First-principles data

monoclinic GeNb<sub>2</sub>O<sub>6</sub> (space group Cc, no. 9); r²SCAN; main Raman peak position 839 cm⁻¹; percentage share of the strongest Raman line in the spectrum's area 16; scattering efficiency of the strongest Raman line 1300 ×10⁻⁹ per cm per sr; total Raman scattering efficiency 8100 ×10⁻⁹ per cm per sr; isotropic average of the electronic dielectric tensor 5.85
monoclinic CuGa<sub>5</sub>S<sub>8</sub> (copper gallium sulfide) (space group C2, no. 5); r²SCAN; main Raman peak position 369 cm⁻¹; percentage share of the strongest Raman line in the spectrum's area 17; scattering efficiency of the strongest Raman line 840 ×10⁻⁹ per cm per sr; total Raman scattering efficiency 4900 ×10⁻⁹ per cm per sr; isotropic average of the electronic dielectric tensor 6.15
cubic ordered Ga<sub>0.75</sub>Al<sub>0.25</sub>Sb (space group P-43m, no. 215); r2SCAN+rVV10 and r2SCAN; main Raman peak position 220 cm⁻¹; percentage share of the strongest Raman line in the spectrum's area 67; scattering efficiency of the strongest Raman line 14000 ×10⁻⁹ per cm per sr; total Raman scattering efficiency 20000 ×10⁻⁹ per cm per sr; isotropic average of the electronic dielectric tensor 13.64
tetragonal InO<sub>8</sub>P<sub>2</sub>Sc (space group I-4m2, no. 119); r²SCAN; main Raman peak position 1012 cm⁻¹; percentage share of the strongest Raman line in the spectrum's area 17; scattering efficiency of the strongest Raman line 35 ×10⁻⁹ per cm per sr; total Raman scattering efficiency 200 ×10⁻⁹ per cm per sr; isotropic average of the electronic dielectric tensor 3.40
hexagonal Rb<sub>6</sub>HgSe<sub>4</sub> (rubidium mercury selenide) (space group P6<sub>3</sub>mc, no. 186); r2SCAN+rVV10 and r2SCAN; main Raman peak position 78 cm⁻¹; percentage share of the strongest Raman line in the spectrum's area 28; scattering efficiency of the strongest Raman line 200 ×10⁻⁹ per cm per sr; total Raman scattering efficiency 720 ×10⁻⁹ per cm per sr; isotropic average of the electronic dielectric tensor 3.89
tetragonal AgCd<sub>2</sub>GaS<sub>4</sub> (silver cadmium gallium sulfide) (space group I-42m, no. 121); r²SCAN; main Raman peak position 249 cm⁻¹; percentage share of the strongest Raman line in the spectrum's area 42; scattering efficiency of the strongest Raman line 930 ×10⁻⁹ per cm per sr; total Raman scattering efficiency 2200 ×10⁻⁹ per cm per sr; isotropic average of the electronic dielectric tensor 5.80
CdGeN2 (space group Pna21); r²SCAN; main Raman peak position 560 cm⁻¹; percentage share of the strongest Raman line in the spectrum's area 51; scattering efficiency of the strongest Raman line 200 ×10⁻⁹ per cm per sr; total Raman scattering efficiency 390 ×10⁻⁹ per cm per sr; isotropic average of the electronic dielectric tensor 6.10
Dion–Jacobson layered perovskite Ba<sub>2</sub>CsNb<sub>3</sub>O<sub>10</sub>; r²SCAN; main Raman peak position 183 cm⁻¹; percentage share of the strongest Raman line in the spectrum's area 33; scattering efficiency of the strongest Raman line 620 ×10⁻⁹ per cm per sr; total Raman scattering efficiency 1900 ×10⁻⁹ per cm per sr; isotropic average of the electronic dielectric tensor 4.40
hexagonal InGaO3 (space group P63/mmc); r²SCAN; main Raman peak position 643 cm⁻¹; percentage share of the strongest Raman line in the spectrum's area 48; scattering efficiency of the strongest Raman line 20 ×10⁻⁹ per cm per sr; total Raman scattering efficiency 43 ×10⁻⁹ per cm per sr; isotropic average of the electronic dielectric tensor 4.09
CsNaGeF6 (space group Pbcm); r²SCAN; main Raman peak position 622 cm⁻¹; percentage share of the strongest Raman line in the spectrum's area 51; scattering efficiency of the strongest Raman line 23 ×10⁻⁹ per cm per sr; total Raman scattering efficiency 45 ×10⁻⁹ per cm per sr; isotropic average of the electronic dielectric tensor 2.00
trigonal Ge<sub>4</sub>O<sub>9</sub>Sr (space group P321, no. 150); r²SCAN; main Raman peak position 565 cm⁻¹; percentage share of the strongest Raman line in the spectrum's area 18; scattering efficiency of the strongest Raman line 62 ×10⁻⁹ per cm per sr; total Raman scattering efficiency 350 ×10⁻⁹ per cm per sr; isotropic average of the electronic dielectric tensor 3.21
tetragonal Ga<sub>2</sub>GeN<sub>4</sub>Zn (space group I-42m, no. 121); r²SCAN; main Raman peak position 593 cm⁻¹; percentage share of the strongest Raman line in the spectrum's area 51; scattering efficiency of the strongest Raman line 140 ×10⁻⁹ per cm per sr; total Raman scattering efficiency 280 ×10⁻⁹ per cm per sr; isotropic average of the electronic dielectric tensor 5.56
defect chalcopyrite HgAl2Se4 (space group I-4); r²SCAN; main Raman peak position 133 cm⁻¹; percentage share of the strongest Raman line in the spectrum's area 55; scattering efficiency of the strongest Raman line 2200 ×10⁻⁹ per cm per sr; total Raman scattering efficiency 4100 ×10⁻⁹ per cm per sr; isotropic average of the electronic dielectric tensor 6.36
Bi2TeS2 (space group R3m); r2SCAN+rVV10 and r2SCAN; main Raman peak position 244 cm⁻¹; percentage share of the strongest Raman line in the spectrum's area 23; scattering efficiency of the strongest Raman line 30000 ×10⁻⁹ per cm per sr; total Raman scattering efficiency 130000 ×10⁻⁹ per cm per sr; isotropic average of the electronic dielectric tensor 14.99
Zn5Se4S (space group R3m); r²SCAN; main Raman peak position 95 cm⁻¹; percentage share of the strongest Raman line in the spectrum's area 15; scattering efficiency of the strongest Raman line 9.4 ×10⁻⁹ per cm per sr; total Raman scattering efficiency 62 ×10⁻⁹ per cm per sr; isotropic average of the electronic dielectric tensor 6.21
CsH2AsO4 (space group Fdd2); r²SCAN; main Raman peak position 824 cm⁻¹; percentage share of the strongest Raman line in the spectrum's area 25; scattering efficiency of the strongest Raman line 82 ×10⁻⁹ per cm per sr; total Raman scattering efficiency 330 ×10⁻⁹ per cm per sr; isotropic average of the electronic dielectric tensor 2.41
tetragonal ordered Mg<sub>0.5</sub>Cd<sub>0.5</sub>Se (space group I-42d, no. 122); r2SCAN+rVV10 and r2SCAN; main Raman peak position 71 cm⁻¹; percentage share of the strongest Raman line in the spectrum's area 53; scattering efficiency of the strongest Raman line 220 ×10⁻⁹ per cm per sr; total Raman scattering efficiency 410 ×10⁻⁹ per cm per sr; isotropic average of the electronic dielectric tensor 5.15
tetragonal zinc diarsenide (space group I4<sub>1</sub>22, no. 98); r²SCAN; main Raman peak position 229 cm⁻¹; percentage share of the strongest Raman line in the spectrum's area 46; scattering efficiency of the strongest Raman line 35000 ×10⁻⁹ per cm per sr; total Raman scattering efficiency 77000 ×10⁻⁹ per cm per sr; isotropic average of the electronic dielectric tensor 14.28
tetragonal lutetium pyrosilicate (space group P4<sub>3</sub>2<sub>1</sub>2, no. 96); r²SCAN; main Raman peak position 991 cm⁻¹; percentage share of the strongest Raman line in the spectrum's area 10; scattering efficiency of the strongest Raman line 12 ×10⁻⁹ per cm per sr; total Raman scattering efficiency 120 ×10⁻⁹ per cm per sr; isotropic average of the electronic dielectric tensor 3.29
laffittite (AgAsHgS<sub>3</sub>); r²SCAN; main Raman peak position 228 cm⁻¹; percentage share of the strongest Raman line in the spectrum's area 18; scattering efficiency of the strongest Raman line 4000 ×10⁻⁹ per cm per sr; total Raman scattering efficiency 22000 ×10⁻⁹ per cm per sr; isotropic average of the electronic dielectric tensor 8.17
orthorhombic AlInS<sub>2</sub>Se (space group Cmc2<sub>1</sub>, no. 36); r2SCAN+rVV10 and r2SCAN; main Raman peak position 79 cm⁻¹; percentage share of the strongest Raman line in the spectrum's area 19; scattering efficiency of the strongest Raman line 820 ×10⁻⁹ per cm per sr; total Raman scattering efficiency 4400 ×10⁻⁹ per cm per sr; isotropic average of the electronic dielectric tensor 5.88
cubic Cu<sub>3</sub>MgScSe<sub>4</sub> (copper magnesium scandium selenide) (space group P-43m, no. 215); r²SCAN; main Raman peak position 141 cm⁻¹; percentage share of the strongest Raman line in the spectrum's area 32; scattering efficiency of the strongest Raman line 570 ×10⁻⁹ per cm per sr; total Raman scattering efficiency 1800 ×10⁻⁹ per cm per sr; isotropic average of the electronic dielectric tensor 6.69
monoclinic indium vanadate (space group C2/m, no. 12); r²SCAN; main Raman peak position 958 cm⁻¹; percentage share of the strongest Raman line in the spectrum's area 13; scattering efficiency of the strongest Raman line 100 ×10⁻⁹ per cm per sr; total Raman scattering efficiency 800 ×10⁻⁹ per cm per sr; isotropic average of the electronic dielectric tensor 3.85
tetragonal GeHf<sub>2</sub>O<sub>8</sub>Zr (space group I-42m, no. 121); r²SCAN; main Raman peak position 341 cm⁻¹; percentage share of the strongest Raman line in the spectrum's area 22; scattering efficiency of the strongest Raman line 100 ×10⁻⁹ per cm per sr; total Raman scattering efficiency 460 ×10⁻⁹ per cm per sr; isotropic average of the electronic dielectric tensor 4.61